First-principles data

PBEsol+SOC predicts that Rb$_{4}$IrO$_{4}$ (C2/m) has a largest atomic spin magnetic moment of 1.357 μB and a largest absolute orbital contribution to an atom's magnetic moment of 0.124 μB.

LDA (VWN) predicts that EuCuSF (P4/nmm) has a largest atomic spin magnetic moment of 6.748 μB.

PBEsol+SOC gives Li4IrO4 (C2/m) (remark: not the ground state) a largest atomic spin magnetic moment of 1.449 μB and a largest absolute orbital contribution to an atom's magnetic moment of 0.175 μB.

LDA predicts that rhombohedral CoO3Ta (R-3, No. 148) has a largest atomic spin magnetic moment of 1.904 μB.

HSE predicts that NdSeF (Cmme) (on the lattice of NdTeF) has a largest atomic spin magnetic moment of 2.970 μB.

r²SCAN gives GdScO3 (Pnma) (+3% uniaxial strain along [100], other dimensions held) a largest atomic spin magnetic moment of 6.922 μB, an E$_{strain}$ of 11.04 meV per atom and a longitudinal stress in uniaxial tension (+) or compression (−) of 9.201 GPa.

GGA-PBEsol gives TiCu$_{2}$ (Fd$\bar{3}$m) (remark: doubtful: two programs disagree under PBEsol) a largest atomic spin magnetic moment of 1.189 μB.

GGA-PBEsol gives ilmenite-type MnNiO$_{3}$ (biaxially strained by -1% in the (0001) plane) a largest atomic spin magnetic moment of 2.235 μB, an E$_{strain}$ of 2.198 meV per atom and an avg. in-plane stress (+ = tension) of -3.934 GPa. Experimentally, unstrained MnNiO3 (R-3) has an ordered moment of 2.2 μB (for Mn, neutron diffraction).

r²SCAN+rVV10 predicts that calcium ferrate(VI) (CaFeO$_{4}$) (I$\bar{4}$) (lattice parameters set to CaRuO$_{4}$ values) has a largest atomic spin magnetic moment of 1.325 μB.

r²SCAN+D4 predicts that CuCl$_{3}$ (C2/m) (-3.6% [001] uniaxial strain) has a largest atomic spin magnetic moment of 0.779 μB, an E$_{strain}$ of 2.084 meV per atom and a longitudinal stress in uniaxial tension (+) or compression (−) of -0.914 GPa.

r²SCAN predicts that cobalt(II) metaphosphate (CoP$_{2}$O$_{6}$) (P$\bar{3}$1m) (remark: not the ground state) has a largest atomic spin magnetic moment of 2.696 μB.

LDA gives NaMoTl$_{2}$F$_{6}$ (Fm$\bar{3}$m) a largest atomic spin magnetic moment of 2.876 μB.